Simulation summary

Formula	Symmetry	Theory	Remark	Result
CaNiIn₄	Pmma	r²SCAN	-	colour CIELAB (L*) 85; colour CIELAB (a*) 3; colour CIELAB (b*) 1; colour CIELAB (C*) 3
LiY2Os	Fm-3m	r²SCAN	-	nearest neighbours (Li–Y) 3.00 Å; nearest neighbours (Y–Os) 3.00 Å
ThSnCl₆	P3̄1c	r²SCAN+rVV10 shifted to the HSE06 gap	-	refractive index at long wavelengths 1.94; electronic permittivity 3.78; refractive index at 589 nm 2.01; birefringence at long wavelengths 0.019; birefringence at 589 nm 0.025; Abbe number 20
Zr3Al	Pm-3n	r²SCAN	-	interband ε2 (3 eV) 12; interband ε2 (5 eV) 7.0
TlFePuO6	P-31c	HSE	-	theoretical band gap 2.2 eV
BaCm(PO₄)₂	C2/c	r²SCAN	-	sizes of spin moments (with spin-orbit coupling, Cm) 5.81 μB; net spin moment (with spin-orbit coupling) 5.83 μB per formula unit
SrCuScSe₃	P2₁/m	r²SCAN	-	energy of formation -1.7 eV per atom
FrNiO₂	C2/m	r²SCAN+U	-	volume 23 Å³ per atom
Pd₅AgAu₄	P4/mmm	r²SCAN	-	shear modulus 42.9 GPa; Young's modulus 118 GPa; Poisson ratio 0.38; density 14.7 g/cm³; hydrostatic bulk modulus 163 GPa; universal anisotropy index 1.3
Rb2UI5Cl	I4mm	r²SCAN+U	-	energy of formation -1.5 eV per atom
CsRbNaP	P-3m1	r²SCAN+rVV10	-	energy above hull 1 meV/atom; cohesive energy 1.95 eV/atom; density 3.21 g/cm³
K2CrHf2S6	C2/m	r²SCAN	-	hole mass (along b) 3.1 m_e; hole mass (along a) 4.6 m_e
MoO₃	P6/mmm	r²SCAN	-	mean Bader basin volume (Mo) 8.5 Å³; mean Bader basin volume (O) 14.5 Å³
MgUF₆	Fm3̄m	r²SCAN+U	-	sizes of spin moments (with spin-orbit coupling, U) 1.57 μB; net spin moment (with spin-orbit coupling) 1.90 μB per formula unit
Y₂RuIr₃P₄	P4̄m2	r²SCAN	metallic, and in good metals electrons carry most of the heat	bulk over shear modulus 2.48; longitudinal sound speed 5.48 km/s; transverse sound speed 2.80 km/s; mean sound speed 3.14 km/s; Debye temperature 371 K; minimum lattice thermal conductivity 0.97 W/(m K)
ScNiRh	Imma	r²SCAN	-	field gradient Vzz (Sc) -0.62 ×10²¹ V/m²; field gradient's asymmetry (Sc) 0.95; quadrupole coupling size (Sc) 3.28 MHz; highest NQR line (Sc) 0.635 MHz; field gradient Vzz (Ni) -2.27 ×10²¹ V/m²; field gradient's asymmetry (Ni) 0.34
Co2Ni3Cu	P4/mmm	r²SCAN	-	site moments (Co) 2.00 μB
K2Pb2USe6	C2/m	r²SCAN+SOC	-	valence spin splitting 0.00 meV; valence spin splitting coefficient α 0.00 eV Å; conduction spin splitting 0.00 meV; conduction spin splitting coefficient α 0.00 eV Å
Cu₆AlSn	Pmm2	r²SCAN	-	unscreened plasma energy of free electrons 7.87 eV; least unscreened plasma energy over polarisations 7.44 eV; lowest plasmon 15.40 eV; plasmonic quality −ε1/ε2 at 633 nm 1.7; sunlight absorbed by an opaque piece 25 %; daylight through a 10 nm film 49 %
Cs₃TiCl₆	C2/c	r²SCAN+U+rVV10	-	electrons per atom (filled shells, Cs 5p) 6.0; band centre from the valence band top (filled shells, Cs 5p) -7.69 eV; electrons per atom (filled shells, Ti 3d) 2.4; electrons per atom (filled shells, Cl 3p) 5.6; band centre from the valence band top (filled shells, Cl 3p) -2.82 eV
Y₁₂Ni₆Sn	Im3̄	r²SCAN	-	magnetisation 0.044 T; spin polarisation at Fermi level -13 %
CaLaPdGa	Amm2	r²SCAN	-	permittivity at 633 nm (ε1) -4.3; permittivity at 633 nm (ε2) 12
C₁₂H₁₂CrO₆	R3	r²SCAN+rVV10	-	shear modulus 6.8 GPa; Young's modulus 17.4 GPa; Poisson ratio 0.29; density 1.72 g/cm³; hydrostatic bulk modulus 13.6 GPa; universal anisotropy index 0.72
Ru₉Al₃B₈	P6̄2m	r²SCAN	-	shear modulus 139 GPa; Young's modulus 358 GPa; Poisson ratio 0.29; density 8.51 g/cm³; hydrostatic bulk modulus 286 GPa; universal anisotropy index 0.16